DFT results

## Y3GaN [Pm-3m]
r2SCAN results
shear modulus: 71 GPa
Young's modulus: 171 GPa

## orthorhombic Mg1 O2 Zn1 [Pna21]
HSE06 results
calculated band gap: 3.87 eV
observed: Mg0.5Zn0.5O (alloy): band gap = 4.5 eV (film, metastable solid solution)

## orthorhombic Mo5 Nb1 [Cmmm], (131) surface plane
r2SCAN results
work function: 4.48 eV

## triclinic Ge5 Si11 [P1]
r2SCAN results
density: 3.34 g/cm³
energy above competing phases: 7 meV/atom
cohesive energy: 4.41 eV/atom

## Nb4V2Si5 [Ibam]
r2SCAN results
density: 6.35 g/cm³
energy above competing phases: -15 meV/atom
cohesive energy: 5.99 eV/atom
states at Fermi level: 0.56 per eV per atom

## orthorhombic Al1 Fe1 Hf1 [Cmcm]
r2SCAN results
density: 9.21 g/cm³
energy above competing phases: 7 meV/atom
cohesive energy: 5.27 eV/atom
states at Fermi level: 0.40 per eV per atom

## rhombohedral Al4 Co5 Mn1 [R-3m]
r2SCAN results
shear modulus: 115 GPa
Young's modulus: 288 GPa

## magnesium metagermanate ilmenite, (10-14) surface plane
r2SCAN results
surface energy: 1.39 J/m²

## tetragonal O6 Sn2 Ti1 [P42/mnm]
r2SCAN results
calculated band gap: 2.23 eV

## cubic Ca3 F24 Mn1 Zr4 [Pm-3m]
r2SCAN results
remark: the magnetic order is undecided
largest atomic moment: 4.35 μB
magnetisation: 0.10 T

## cubic cesium strontium chloride [Pm-3m]
r2SCAN+rVV10 results
bulk modulus: 25 GPa

## orthorhombic Co1 Mo1 Si1 [Pnma]
PBEsol+DMFT at 600 K with a fixed double counting, paramagnetic results
paramagnet's gap by DMFT: 0.0 eV
mass enhancement by DMFT: 1.34
electronic heat capacity coefficient γ by DMFT, per formula unit: 7.6 mJ/(mol K²)
largest instantaneous local moment along one axis by DMFT: 1.77 μB
paramagnet's largest lasting local moment along one axis by DMFT: 0.24 μB

## orthorhombic As1 Cd3 I3 [Pnma]
HSE06 results
calculated least direct gap: 1.92 eV

## tetragonal Al3 Ca2 Fe1 Sc2 [P4/mmm]
r2SCAN results
density: 2.93 g/cm³
energy above competing phases: 227 meV/atom
cohesive energy: 3.58 eV/atom
states at Fermi level: 0.60 per eV per atom

## HgCdTeSe [R3m]
HSE06 results
calculated band gap: 0.40 eV

## MnNi2 [Cmmm]
r2SCAN with spin-orbit coupling, self-consistent results
self-consistent anisotropy constant K in r2SCAN: 0.232 MJ/m³
self-consistent anisotropy energy per magnetic atom in r2SCAN: 0.017 meV